Simulation summary

zinc-blende CdS (F-43m), +2.4% uniaxial strain along [111] / PET-OMat-S+D3(BJ) (machine-learned potential) / elastic strain energy 3.106 meV/atom / uniaxial stress (tension positive) 1.639 GPa
rhombohedral carbon (R-3m), -3% equibiaxial strain in (0001), other strain components zero / GFN1-xTB (tight binding) / elastic strain energy 78.86 meV/atom / average in-plane stress (tensile positive) -51.98 GPa
AlBP2 (P3m1), +3% uniaxial strain along [1-100] / GGA-PBE / elastic strain energy 7.548 meV/atom / uniaxial stress (tension positive) 4.916 GPa
zinc telluride, uniaxial [111] strain of +3%, laterally clamped / bond-order (force field) / elastic strain energy 6.582 meV/atom / uniaxial stress (tension positive) 2.436 GPa
antifluorite disodium telluride, uniaxial [001] strain of -1% / r2SCAN meta-GGA / elastic strain energy 0.461 meV/atom / uniaxial stress (tension positive) -0.364 GPa
indium monophosphide, under biaxial strain of +0.75% in the (111) plane / GFN1-xTB (tight binding) / elastic strain energy 1.122 meV/atom / average in-plane stress (tensile positive) 0.896 GPa
tetragonal MgZnO₂ (P4/mmm), under biaxial strain of +2.4% in the (110) plane / r2SCAN meta-GGA / elastic strain energy 9.040 meV/atom / average in-plane stress (tensile positive) 6.074 GPa
zinc blende ZnS (F-43m), +2.4% equibiaxial strain in (001), other strain components zero / GGA-PBE / elastic strain energy 9.501 meV/atom / average in-plane stress (tensile positive) 3.355 GPa
gold, under biaxial strain of -1% in the (001) plane / r2SCAN meta-GGA (remark: doubtful) / elastic strain energy -0.001 meV/atom
rhombohedral GaBAsSb (R3m), +2.4% equibiaxial strain in (0001), other strain components zero / MACE-MPA-0 (machine-learned potential) / elastic strain energy 12.14 meV/atom / average in-plane stress (tensile positive) 3.636 GPa
trigonal GaBNP (P3m1), +3.6% equibiaxial strain in (0001), other strain components zero / GGA-PBEsol / elastic strain energy 36.79 meV/atom / average in-plane stress (tensile positive) 13.09 GPa
iridium, +3% equibiaxial strain in (001), other strain components zero / PET-OMat-S (machine-learned potential) / elastic strain energy 58.35 meV/atom / average in-plane stress (tensile positive) 19.82 GPa